With DFT-r2SCAN, we obtain for an In atom (bonded to 5 O and 1 H; to 5 O without the defect; 2.06 Å from the defect) at interstitial H (charge -1; as H on metal; nearest metals In at 2.0 Å, In at 2.1 Å, In at 2.8 Å, In at 3.0 Å and Zn at 3.0 Å) in amorphous In-Zn-O with In:Zn = 2:1 (remark: not checked against measurements; a learned potential made the glass; usually not the lowest form at this charge; includes a lasting rearrangement of the glass; without the cell's charged background, about 0.2 eV higher per unit of positive charge; with the core hole its sign may differ) an initial-state In 1s binding-energy shift (relative to its element's mean in the defect-free film) of 0.45 eV and an initial-state In 1s binding-energy shift (relative to the same atom without the defect) of 0.35 eV.
Calculations on an In atom (bonded to 6 O; 3.16 Å from the defect) at interstitial H (charge +1; as a hydroxyl; nearest metals In at 2.4 Å, Zn at 2.5 Å, In at 2.6 Å, In at 2.7 Å and In at 3.0 Å) in amorphous phase of In-Ga-Zn-O with 5:1:6 cation stoichiometry with DFT-r2SCAN (remark: not checked against measurements; a learned potential made the glass; without the cell's charged background, about 0.2 eV higher per unit of positive charge; with the core hole its sign may differ) yield an initial-state In 1s binding-energy shift (relative to its element's mean in the defect-free film) of -0.41 eV and an initial-state In 1s binding-energy shift (relative to the same atom without the defect) of 0.09 eV.
With DFT-r2SCAN, we obtain for an In atom (bonded to 5 O; 3.64 Å from the defect) at an O vacancy holding two H (charge +2; as one H on metal and a hydroxyl; the missing O was bonded to 2 Ga and 1 Zn; nearest metals Ga at 1.6 Å, Zn at 2.7 Å, Ga at 2.8 Å, Ga at 2.8 Å and Ga at 3.1 Å) in amorphous phase of In-Ga-Zn-O with 1:2:1 cation stoichiometry (remark: not checked against measurements; a learned potential made the glass; without the cell's charged background, about 0.2 eV higher per unit of positive charge; with the core hole its sign may differ) an initial-state In 1s binding-energy shift (relative to its element's mean in the defect-free film) of -0.33 eV and an initial-state In 1s binding-energy shift (relative to the same atom without the defect) of 0.09 eV.
Calculations on an In atom (bonded to 5 O; 3.74 Å from the defect) at an O vacancy with one H 4.0 Å away (charge -1; as H on metal; the missing O was bonded to 2 In and 2 Zn; the metals nearest to the vacant site are Ga at 1.6 Å, In at 1.6 Å, Zn at 2.1 Å, Ga at 3.2 Å and Zn at 3.4 Å) in amorphous In-Ga-Zn oxide (In:Ga:Zn = 3:1:1) with DFT-r2SCAN (remark: not checked against measurements; a learned potential made the glass; it may ionize in a larger cell; metals trap two of the electrons, and in HSE06 such forms are almost never as stable as charge +1; without the cell's charged background, about 0.2 eV higher per unit of positive charge; with the core hole its sign may differ) yield an initial-state In 1s binding-energy shift (relative to its element's mean in the defect-free film) of -0.18 eV and an initial-state In 1s binding-energy shift (relative to the same atom without the defect) of -0.02 eV.
With DFT-r2SCAN, we obtain for an In atom (neighbours O at 2.10, 2.11, 2.17, 2.18, 2.19 and 2.21 Å; nearest metal Ga at 3.12 Å; 2.53 Å from the defect) at interstitial H (charge +1; as a hydroxyl; nearest metals In at 2.5 Å, Ga at 2.7 Å, In at 2.7 Å, In at 2.8 Å and Ga at 2.9 Å) in amorphous In-Ga-O with In:Ga = 1:1 (remark: not checked against measurements; a learned potential made the glass; without the cell's charged background, about 0.2 eV higher per unit of positive charge; with the core hole its sign may differ) an initial-state In 1s binding-energy shift (relative to its element's mean in the defect-free film) of -0.39 eV and an initial-state In 1s binding-energy shift (relative to the same atom without the defect) of 0.41 eV.
Calculations on an In atom (bonded to 5 O; 3.41 Å from the defect) at an O vacancy (charge 0; the missing O was bonded to 1 In and 2 Zn; nearest metals In at 1.2 Å, Zn at 1.8 Å, Zn at 1.8 Å, In at 3.4 Å and Zn at 3.5 Å) in amorphous In-Zn-O with In:Zn = 1:1 with DFT-r2SCAN (remark: not checked against measurements; a learned potential made the glass; with the core hole its sign may differ) yield an initial-state In 1s binding-energy shift (relative to its element's mean in the defect-free film) of 0.06 eV and an initial-state In 1s binding-energy shift (relative to the same atom without the defect) of 0.03 eV.
Calculations on an In atom (bonded to 4 O; 2.97 Å from the defect) at an O vacancy (charge +2; the missing O was bonded to 2 In and 1 Ga; nearest metals Ga at 2.0 Å, In at 2.5 Å, In at 3.0 Å, In at 3.2 Å and Ga at 3.4 Å) in amorphous In-Ga-O with In:Ga = 3:1 with DFT-r2SCAN (remark: not checked against measurements; a learned potential made the glass; includes a lasting rearrangement of the glass; without the cell's charged background, about 0.2 eV higher per unit of positive charge; with the core hole its sign may differ) yield an initial-state In 1s binding-energy shift (relative to its element's mean in the defect-free film) of 0.21 eV and an initial-state In 1s binding-energy shift (relative to the same atom without the defect) of 0.02 eV.
With DFT-r2SCAN, we obtain for an In atom (bonded to 5 O; 3.33 Å from the defect) at interstitial H (charge +1; as a hydroxyl; nearest metals In at 2.5 Å, In at 2.6 Å, In at 2.7 Å, In at 2.8 Å and Zn at 2.9 Å) in amorphous In-Zn-O with In:Zn = 5:1 (remark: not checked against measurements; a learned potential made the glass; without the cell's charged background, about 0.2 eV higher per unit of positive charge; with the core hole its sign may differ) an initial-state In 1s binding-energy shift (relative to its element's mean in the defect-free film) of -0.07 eV and an initial-state In 1s binding-energy shift (relative to the same atom without the defect) of 0.15 eV.
Calculations on an In atom (bonded to 6 O; 2.58 Å from the defect) at interstitial H (charge +1; as a hydroxyl; nearest metals In at 2.6 Å, In at 2.6 Å, Ga at 2.6 Å, Ga at 2.7 Å and In at 3.0 Å) in amorphous phase of In-Ga-Zn-O with 3:2:1 cation stoichiometry with DFT-r2SCAN (remark: not checked against measurements; a learned potential made the glass; without the cell's charged background, about 0.2 eV higher per unit of positive charge; with the core hole its sign may differ) yield an initial-state In 1s binding-energy shift (relative to its element's mean in the defect-free film) of 0.52 eV and an initial-state In 1s binding-energy shift (relative to the same atom without the defect) of 0.42 eV.
With DFT-r2SCAN, we obtain for an In atom (bonded to 4 O; to 5 O without the defect; 2.49 Å from the defect) at an O vacancy (charge 0; the missing O was bonded to 3 In; nearest metals In at 1.9 Å, In at 2.0 Å, In at 2.3 Å, In at 2.5 Å and In at 3.4 Å) in amorphous In₂O₃ (a-In₂O₃) (remark: not checked against measurements; a learned potential made the glass; it may ionize in a larger cell; includes a lasting rearrangement of the glass; with the core hole its sign may differ) an initial-state In 1s binding-energy shift (relative to its element's mean in the defect-free film) of 0.17 eV and an initial-state In 1s binding-energy shift (relative to the same atom without the defect) of 0.38 eV.
Calculations on an In atom (bonded to 5 O; 3.72 Å from the defect) at an O vacancy holding one H (charge +1; as H on metal; the missing O was bonded to 3 In; nearest metals In at 2.1 Å, In at 2.2 Å, In at 2.2 Å, In at 3.0 Å and In at 3.5 Å) in amorphous phase of In-Ga-Zn-O with 4:1:1 cation stoichiometry with DFT-r2SCAN (remark: not checked against measurements; a learned potential made the glass; without the cell's charged background, about 0.2 eV higher per unit of positive charge; with the core hole its sign may differ) yield an initial-state In 1s binding-energy shift (relative to its element's mean in the defect-free film) of 0.29 eV and an initial-state In 1s binding-energy shift (relative to the same atom without the defect) of 0.10 eV.
Calculations on an In atom (bonded to 6 O; 3.90 Å from the defect) at an O vacancy holding one H (charge +1; as H on metal; the missing O was bonded to 2 In and 2 Ga; nearest metals In at 2.1 Å, Ga at 2.2 Å, Ga at 2.4 Å, In at 2.5 Å and Zn at 2.9 Å) in amorphous phase of In-Ga-Zn-O with 2:3:1 cation stoichiometry with DFT-r2SCAN (remark: not checked against measurements; a learned potential made the glass; without the cell's charged background, about 0.2 eV higher per unit of positive charge; with the core hole its sign may differ) yield an initial-state In 1s binding-energy shift (relative to its element's mean in the defect-free film) of -0.37 eV and an initial-state In 1s binding-energy shift (relative to the same atom without the defect) of -0.20 eV.
Calculations on an In atom (bonded to 5 O; 2.61 Å from the defect) at an O vacancy holding two H (charge 0; as two H on metals; the missing O was bonded to 2 Ga; nearest metals Ga at 1.7 Å, Ga at 1.9 Å, Ga at 2.6 Å, In at 3.4 Å and In at 3.5 Å) in amorphous In-Ga oxide (In:Ga = 1:2) with DFT-r2SCAN (remark: not checked against measurements; a learned potential made the glass; includes a lasting rearrangement of the glass; with the core hole its sign may differ) yield an initial-state In 1s binding-energy shift (relative to its element's mean in the defect-free film) of 0.61 eV and an initial-state In 1s binding-energy shift (relative to the same atom without the defect) of 0.19 eV.
With DFT-r2SCAN, we obtain for an In atom (bonded to 5 O and 1 H; to 5 O without the defect; 2.08 Å from the defect) at an O vacancy holding one H (charge +1; as H on metal; the missing O was bonded to 2 In and 1 Ga; nearest metals Ga at 1.9 Å, In at 2.1 Å, In at 2.7 Å, In at 3.3 Å and In at 3.5 Å) in amorphous In-Ga-O with In:Ga = 2:1 (remark: not checked against measurements; a learned potential made the glass; without the cell's charged background, about 0.2 eV higher per unit of positive charge; with the core hole its sign may differ) an initial-state In 1s binding-energy shift (relative to its element's mean in the defect-free film) of 0.72 eV and an initial-state In 1s binding-energy shift (relative to the same atom without the defect) of 0.59 eV.
With DFT-r2SCAN, we obtain for an In atom (bonded to 6 O; to 5 O without the defect; 3.16 Å from the defect) at an O vacancy holding one H (charge -1; as H on metal; the missing O was bonded to 2 In and 2 Zn; nearest metals In at 1.6 Å, In at 2.0 Å, Zn at 2.1 Å, Zn at 3.2 Å and Zn at 3.5 Å) in amorphous phase of In-Ga-Zn-O with 5:1:3 cation stoichiometry (remark: not checked against measurements; a learned potential made the glass; metals trap two of the electrons, and in HSE06 such forms are almost never as stable as charge +1; without the cell's charged background, about 0.2 eV higher per unit of positive charge; with the core hole its sign may differ) an initial-state In 1s binding-energy shift (relative to its element's mean in the defect-free film) of 0.14 eV and an initial-state In 1s binding-energy shift (relative to the same atom without the defect) of -0.03 eV.
Calculations on an In atom (bonded to 6 O; 3.51 Å from the defect) at an O vacancy holding two H (charge 0; as two H on metals; the missing O was bonded to 2 Ga and 1 Zn; nearest metals Ga at 1.6 Å, Ga at 2.1 Å, Zn at 2.1 Å, Ga at 3.2 Å and In at 3.5 Å) in amorphous phase of In-Ga-Zn-O with 10:1:1 cation stoichiometry with DFT-r2SCAN (remark: not checked against measurements; a learned potential made the glass; includes a lasting rearrangement of the glass; with the core hole its sign may differ) yield an initial-state In 1s binding-energy shift (relative to its element's mean in the defect-free film) of 0.19 eV and an initial-state In 1s binding-energy shift (relative to the same atom without the defect) of 0.50 eV.